GGA-PBEsol predicts that TaW2N3 [R32] (on the lattice of TaNb2N3) has a mean nearest-neighbour distance of 2.214 Å and an average nearest-neighbor distance at the 6-coordinate W site of 2.216 Å. rVV10 predicts that MoVSe2Te2 [P3m1] has a net magnetic moment μ of 0.15 Bohr magnetons per atom. Stillinger-Weber (force field) gives HgZn3Te4 [Cm] a K0 of 53 GPa. GGA-PBEsol predicts that AlB2PAs2 [Imm2] (+3.6% uniaxial strain along [010]) has a calculated VBM–CBM gap of 0.33 eV. r2SCAN+rVV10 gives ZrNbAl4 [F-43m] (+1% biaxial strain in the (001) plane, other dimensions held) a density of states within about 0.2 eV of the Fermi energy of 0.369 states/eV per atom, an E(ε) − E(0) of 3.486 meV atom⁻¹ and a mean in-plane stress σ∥ (positive = tensile) of 3.298 GPa. mBEEF gives YPtAs [P63mc] a cell volume per atom of 20.1 Å³ per atom. HSE gives YSc2InN [P4/mmm] (+1.5% uniaxial strain along [110]) a calculated VBM–CBM gap of 0.00 eV. LDA gives vacancy-ordered double perovskite Cs2ZrBr6 (remark: doubtful) a me* of 1.23 m₀.